Computed values

* 3C-carborundum (space group F$\bar{4}$3m), complex of a carbon-on-silicon antisite defect and carbon-site nitrogen, 3C polytype, charge 0, spin 1/2, about C3v symmetry, nucleus: C with 4 Si at 1.88 to 1.89 Å, 4.39 Å from the atom with the most spin, mean of 3 alike: HSE principal ¹³C hyperfine value (smallest in size) 25.7 MHz, principal ¹³C hyperfine value (middle in size) 25.7 MHz, principal ¹³C hyperfine value (largest in size) 28.5 MHz, core-polarization part of the isotropic ¹³C hyperfine coupling -0.31 MHz